Computed values

LiSrGa [P-6m2] was studied in GGA-PBE, where its formation energy equals -0.23 eV per atom.

Within HSE06+D3, Ca2MgAsI3 [P3m1] is found to have a formation energy of -1.47 eV per atom.